Calculated properties

When Ta4Ga2CN (P-3m1) (on the lattice of Ta4Al2CN) is calculated with DFT-r2SCAN, the resistivity from phonons at 300 K (in the basal plane) is 18.50 μΩ cm, the resistivity from phonons at 300 K (along c) is 102.1 μΩ cm, the electron-phonon coupling constant λ is 0.393 and the electrons' mean free path at 300 K is 7.127 nm.